{"formula": "Ge₂N₂O", "sg": "No. 8", "case": "Ir_{Ge}, sublattice concentration 1/12", "xc": "HSE06", "calculated widest gap in the density of states around EF [eV]": 2.018, "calculated HOMO-LUMO energy gap ΔEHL [eV]": 2.018, "net spin magnetization integrated over the cell [μB]": 1, "largest on-site spin moment [μB]": 0.440}
{"formula": "Cd2Zn3S2Se3", "sg": "Cm", "xc": "OFR2", "calculated widest gap in the density of states around EF [eV]": 0.873, "calculated HOMO-LUMO energy gap ΔEHL [eV]": 0.873}